First-principles data

crystal & symmetry & method & result \\
\hline
Li$_4$Sr$_3$Ge$_2$N$_6$ & C2/m & r2SCAN meta-GGA & calculated density 4.46 g/cc; energy relative to the most stable decomposition products -14 meV per atom; cohesive energy E$_c$ 3.94 eV/atom \\
P$_4$S$_{10}$(21$\bar{1}$) surface & P$\bar{1}$ & r²SCAN+D4 & specific surface energy 0.11 J/m2 \\